InAl3O6 (R3) (+2.4% biaxial strain in the (0001) plane, other dimensions held) was studied in HSE06@PBE, where its theoretical bandgap energy equals 4.97 eV.